Calculated properties

According to r2SCAN+SOC, LaSr2F7 (space group R3m, No. 160) has a valence-band spin splitting Δ_v of 4 meV and a spin splitting Δ_CB of 48 meV.

According to r2SCAN+SOC, K6O2IBr (space group P4/mmm) has a valence-band spin splitting Δ_v of 0.00 meV, a coefficient α of the SOC-induced valence-band spin splitting of 0.00 eV Å, a spin splitting Δ_CB of 0.00 meV and a SOC-induced spin-splitting parameter α (conduction band) of 0.00 eV Å.

At the r2SCAN+SOC level, BeCuP (space group P4/nmm, No. 129) shows a valence-band spin splitting Δ_v of 0.00 meV, a coefficient α of the SOC-induced valence-band spin splitting of 0.00 eV Å, a spin splitting Δ_CB of 0.00 meV and a SOC-induced spin-splitting parameter α (conduction band) of 0.00 eV Å.

According to r2SCAN+SOC, RbY3F10 (space group P63mc) has a valence-band spin splitting Δ_v of 0.00 meV and a spin splitting Δ_CB of 0.00 meV.

At the r2SCAN+SOC level, Ga2SbTe4 (space group P4/nnc, No. 126) shows a valence-band spin splitting Δ_v of 0.00 meV, a coefficient α of the SOC-induced valence-band spin splitting of 0.00 eV Å, a spin splitting Δ_CB of 0.00 meV and a SOC-induced spin-splitting parameter α (conduction band) of 0.00 eV Å.

At the r2SCAN+SOC level, Rb3Ag2CeCl9 (space group P-3m1) shows a valence-band spin splitting Δ_v of 0.00 meV, a coefficient α of the SOC-induced valence-band spin splitting of 0.00 eV Å, a spin splitting Δ_CB of 0.00 meV and a SOC-induced spin-splitting parameter α (conduction band) of 0.00 eV Å.

According to r2SCAN+SOC, Al2Sr5F16 (space group Ccce, No. 68) has a valence-band spin splitting Δ_v of 0.00 meV, a coefficient α of the SOC-induced valence-band spin splitting of 0.00 eV Å, a spin splitting Δ_CB of 0.00 meV and a SOC-induced spin-splitting parameter α (conduction band) of 0.00 eV Å.

According to r2SCAN+SOC, ScRb4SbCl12 (space group P4/mmm, No. 123) has a valence-band spin splitting Δ_v of 0.00 meV, a coefficient α of the SOC-induced valence-band spin splitting of 0.00 eV Å, a spin splitting Δ_CB of 0.00 meV and a SOC-induced spin-splitting parameter α (conduction band) of 0.00 eV Å.

According to r2SCAN+SOC, CsSc3Se2O6F6 (space group P-3m1, No. 164) has a valence-band spin splitting Δ_v of 0.00 meV, a coefficient α of the SOC-induced valence-band spin splitting of 0.00 eV Å, a spin splitting Δ_CB of 0.00 meV and a SOC-induced spin-splitting parameter α (conduction band) of 0.00 eV Å.

According to r2SCAN+SOC, high carnegieite (AlNaSiO4) has a valence-band spin splitting Δ_v of 2 meV and a spin splitting Δ_CB of 0.00 meV.

At the r2SCAN+SOC level, PdZnCsF5 (space group Imma, No. 74) shows a valence-band spin splitting Δ_v of 0.00 meV, a coefficient α of the SOC-induced valence-band spin splitting of 0.00 eV Å, a spin splitting Δ_CB of 0.00 meV and a SOC-induced spin-splitting parameter α (conduction band) of 0.00 eV Å.

At the r2SCAN+SOC level, BaSnP2O8 (space group P-3, No. 147) shows a valence-band spin splitting Δ_v of 0.00 meV, a coefficient α of the SOC-induced valence-band spin splitting of 0.00 eV Å, a spin splitting Δ_CB of 0.00 meV and a SOC-induced spin-splitting parameter α (conduction band) of 0.00 eV Å.